Calculations on the reaction O-[C8H11O2Si]* + Hf(NMe2)4 → O-Hf(NMe2)3* + [C8H11O2Si]NMe2* (Hf(NMe2)4 = tetrakis(dimethylamido)hafnium) at a full inhibitor layer of trimethoxy(phenyl)silane (bound by SiPh(OMe)3 + H* → SiC8H11O2* + CH4O; 2.5 per nm²), less one molecule per cell, on a-HfO2 slab with 6.7 surface OH per nm² (at a gas pressure of 10 Pa, in a 1.19 nm² simulation cell) with transition-state theory on optB88-vdW//r²SCAN+rVV10 (remark: not checked against measurements; an unconfirmed saddle; one patch of a glass that a learned potential made; the reference layer relaxed to a lower form; with estimated vibrations) yield a log10 of the rate constant of the reaction from the adsorbed state in s⁻¹ (250 °C) of -3.7.
With ωB97X-D3(BJ), we obtain for the ligand-exchange reaction Cu(acac)2(g) + AlH3(g) → CuH(acac)(g) + AlH2(acac)(g) (acac: acetylacetonate) a transition-state entropy at 298 K and 1 bar (relative to the separated reactants, doublet path, step 1 of 2) of -155.6 J/(mol K) and a zero-point contribution to the transition-state enthalpy (relative to the separated reactants, doublet path, step 1 of 2) of 10.1 kJ/mol.
Calculations on interstitial H in amorphous In-Ga oxide (In:Ga = 1:5) (180-atom sample no. 3) with HSE (remark: a learned potential made the glass; not checked against measurements; the RPA puts such levels lower in energy) yield a transition level below conduction band (+1/-1, between each charge's most stable site, counting only the hydride at -1) of -0.89 eV and a transition level below conduction band (+1/-1, between each charge's most stable site) of -0.69 eV.
With r²SCAN on r²SCAN+rVV10 geometries, we obtain for a C atom (bonded to 2 H, O and C) of intact adsorbed EtOH on half-monolayer (2×1) phase of O in triply coordinated sites on Mo(110) (surface coverage 0.89 nm⁻²) a Bader charge of C (ground state) of 0.36 e, a Bader charge of C (with the core hole, counting its charge) of -0.67 e and an adsorbate's gain of Bader electrons with the core hole (which overstates the charge transfer) of 0.40.